DFT (r2SCAN) predicts that ScPt2Au [P4/mmm, no. 123] (remark: metallic, and in good metals electrons carry most of the heat) has a Pugh ratio (K/G) of 2.35, a longitudinal speed of sound of 4.38 km s⁻¹, a transverse elastic wave velocity vt of 2.28 km s⁻¹, a Debye velocity of 2.55 km s⁻¹, a T_Debye of 299 K and a minimum phonon thermal conductivity of 0.77 W m⁻¹ K⁻¹.

r2SCAN+U gives LaFe2SnO6 [P1, no. 1] a mean Bader basin volume V_Bader of La of 18.0 Å³, a mean Bader basin volume V_Bader of Fe of 8.8 Å³, a mean Bader basin volume V_Bader of Sn of 10.7 Å³ and a mean Bader basin volume V_Bader of O of 12.9 Å³.